hybrid DFT (HSE06) run on α-quartz SiO2 (P3221), Pd on Si's site, net spin 1 μB at charge +1 and 2 μB at charge 0 (remark: the spin is unsure; a lower state was found; such energies were too low in their lab check) finished: vertical emission energy if radiative (electron capture at charge +1) = 5.77 eV, vertical photoionization energy (hole release from charge +1) = 2.05 eV
HSE06 on r2SCAN geometries run on amorphous In-Ga-Zn-O (In:Ga:Zn = 5:1:6), Zn atom (bonded to 4 O at 1.89 to 2.00 Å), no defects, quench #4 (remark: such values missed their lab check; a learned potential made the glass) finished: quadrupole coupling C_Q of ⁶⁷Zn = -14.3 MHz